TiRe$_{5}$O$_{18}$ (space group No. 164) by DFT (r2SCAN) -> crystal density 6.63 g cm⁻³, formation energy ΔE$_{cp}$ relative to the most competing phases 20 meV per atom, atomisation energy per atom 5.79 eV atom⁻¹, density of states at the Fermi energy 0.18 per eV per atom
Ba3Bi2O (space group Pbam), (221) surface by r²SCAN+rVV10 -> surface energy σ 0.62 J/m²
Ge$_{2}$V$_{2}$O$_{7}$ (space group No. 15) by r²SCAN+U -> crystal density 4.26 g cm⁻³, formation energy ΔE$_{cp}$ relative to the most competing phases 58 meV per atom
AgInTe2 (space group I-42d) by r²SCAN+rVV10 -> G-modulus 14 GPa, Young's modulus E 37 GPa
LiGe (space group No. 10) by DFT (r2SCAN) -> B$_{0}$ 49 GPa
zincospiroffite (Zn$_{2}$Te$_{3}$O$_{8}$) by DFT (r2SCAN) -> B$_{0}$ 47 GPa
Y$_{3}$InTe$_{6}$ (space group No. 36), temperature: 900, bands: hse06, carriers: holes, doping: 19 by AMSET without the carriers' screening of phonons (r²SCAN's bands fitted to HSE06's, with spin-orbit coupling) -> S (AMSET, p = 10¹⁹ cm⁻³, T = 900 K) 422 uV/K, (S²σ)_max for hole doping (AMSET, T = 900 K) 6.3 μW/(cm K²), (S²σ)_max for hole doping along the highest-PF axis (AMSET, T = 900 K) 10.0 μW/(cm K²), AMSET p-type PF_best/PF_worst at 900 K and the optimal doping for the best axis 2.7, peak p-type ZT at 900 K with an assumed lattice thermal conductivity 0.47
ScAg4 (space group I4/m) by DFT (r2SCAN) -> B$_{0}$ 103 GPa
BaYAlTiO6 (space group Cm) by at 0 K, r²SCAN -> largest clamped electro-optic coefficient 17.84 pm/V, highest ratio of constant-strain n³r to relative permittivity along the field 4.20 pm/V, constant-strain EO figure of merit n³r in the most favorable direction 181.8 pm/V
Sm$_{4}$MgGa$_{6}$Al$_{6}$ (space group No. 229) by DFT (r2SCAN) -> B$_{0}$ 75 GPa
GePH (space group R3m) by HSE06+D3 -> volume 17.4 Å³/atom
TlGaO$_{2}$ (space group No. 155) by r²SCAN+rVV10 -> G-modulus 24.3 GPa, Young's modulus E 65.8 GPa